Simulation summary

## Ga₅P₂As₃ in R3m, (11-20) facet, 6.0 Å film
r²SCAN results
electron affinity: 4.77 eV

## Zr₂IrAuSn₂ in R3m, (11-20) facet, 4.5 Å film
HSE06@PBE results
remark: doubtful: the step to a band edge, which was taken from another method's bands, may not hold here
electron affinity: 3.62 eV

## GaS, neutral S vacancy in a sheet, 36-atom cell
HSE06@PBE results
remark: doubtful
electron affinity: 4.68 eV

## B1 lithium hydride, (1 1 0) facet, 9.9 Å film
PBE+D3 results
electron affinity: 1.29 eV